{"compound": "SrFeO₆I(112̄0) surface", "space_group": "P312", "system": "10.4 Å film", "method": "r2SCAN+rVV10", "remark": "not the ground state", "largest spin moment on one atom [μB]": 3.001}
{"compound": "SrHN", "space_group": "Pnma", "system": "(010) surface, 9.7 Å film", "method": "HSE12", "calculated band gap [eV]": 2.17}